Within PBEsol ΔSCF on r2SCAN+rVV10 geometries, a surface Ga atom (bonded to 3 N, and to O of the adsorbate; level with the adsorbate-free surface's top heavy atom; Ga-N 1.87 to 1.95 Å, Ga-adsorbate O 2.16 Å) beside intact adsorbed CO2 on bare GaN(10-10) (coverage 1.01 per nm²) (remark: its lab check passed, but had no case like this; its calibration, in a metal, may not carry over) is found to have a binding energy Eb of the gallium 2p3/2 level with respect to the vacuum level of the surface without adsorbates (calibrated to one measured line) of 1122.00 eV.

Within HSE06 ΔSCF on r2SCAN+rVV10 geometries, a surface Ga atom (bonded to 4 O, and to N of the adsorbate; 0.9 Å below the adsorbate-free surface's top heavy atom) beside the adsorbed product of the step O-W(NtBu)2(NMe2)* + H2O → O-W(NtBu)2(OH)* + HNMe2 (earlier: W(NtBu)2(NMe2)2 binds at O-H and loses NMe2 as HNMe2) on a-InGaZnO4 (6.9 OH/nm²) (adsorbed at an areal density of 0.86/nm²) (remark: its lab check passed, but had no case like this; one small patch, and a learned potential made the glass; the surface is metastable, as it has a lower form; its calibration, in a metal, may not carry over; the product may have lower forms) is found to have a binding energy Eb of the gallium 2p3/2 level with respect to the vacuum level of the surface without adsorbates (calibrated to one measured line) of 1121.92 eV.